Simulation summary

r²SCAN+rVV10 gives Zn3Ga6Al4Ge3P16 (space group P-43n) a volume of 20 Å³/atom.
r²SCAN gives ZnAlSbTe (space group P2221, no. 17) a volume of 29 Å³/atom.
r²SCAN gives Nb16N17 (space group Pmm2, no. 25) a volume of 11 Å³/atom.
r²SCAN+rVV10 predicts that cubic Rb3Sb (space group Fm-3m) has a volume of 42 Å³/atom.
GGA-PBEsol gives TiMoC2 (space group R-3m, no. 166) a volume of 10 Å³/atom.
r²SCAN+U gives Al2VO4 (space group Imma, no. 74) a volume of 10 Å³/atom.
r²SCAN predicts that NiThN2 (space group P4/mmm, no. 123) has a volume of 13 Å³/atom.
r²SCAN gives NaScTi2Se2S4 (space group C2/m, no. 12) a volume of 23 Å³/atom.
r²SCAN predicts that MnFeIr2 (space group Cmcm, no. 63) has a volume of 14 Å³/atom.
r²SCAN gives LiAg3Ta4O12 (space group R3, no. 146) a volume of 12 Å³/atom.
r²SCAN+rVV10 gives Ga2Te3 (gallium(III) telluride) (space group P42/mnm, no. 136) a volume of 32 Å³/atom.
r²SCAN predicts that Ca5Ge2Po2 (space group I41/acd) has a volume of 29 Å³/atom.